Formula & Symmetry & Case & Method & Remark & Result \\
\hline
tetragonal Sr3Ge2O7 & No. 139 & - & SevenNet-0 (machine-learned potential) & - & ΘD (elastic) 515.3 K \\
tetragonal TaBiPb2O6 & No. 123 & under 2 GPa pressure & MS2 & - & DOS within ~0.2 eV of EF 0.189 states/eV per atom \\
tetragonal SnHfO4 & No. 115 & - & DFT-PBEsol & - & calculated lowest direct bandgap 2.030 eV \\
V4Co5Sb5 & I-4 & +2% biaxial strain in the (100) plane & WC & doubtful & harmonic mean of the directional hole effective masses 2.807 m_0 \\
cubic WCr6Si & No. 200 & - & DFT (r2SCAN) & - & DOS within ~0.2 eV of EF 0.886 states/eV per atom; G_Hill 113.3 GPa; Hill-averaged Young's modulus 297.5 GPa; elastic constant C11 479.3 GPa; elastic constant C12 157.2 GPa; elastic constant C44 89.26 GPa \\
orthorhombic Co5Fe & No. 65 & - & MACE-MPA-0 (machine-learned potential) & - & bulk elastic modulus 166 GPa \\
trigonal Pt3TeS3Se2 & No. 156 & -2% biaxial strain parallel to (0001) & r2SCAN+D3(BJ) & - & DOS within ~0.2 eV of EF 0.110 states/eV per atom; energy difference ΔE with respect to the unstrained lattice 8.960 meV/atom; ⟨σ∥⟩ (tension positive) -3.556 GPa \\
triclinic C14H16Cl2N2O6 & No. 2 & -2.4% biaxial strain parallel to (100) & rVV10 & doubtful & electron effective mass 8.24 m_0 \\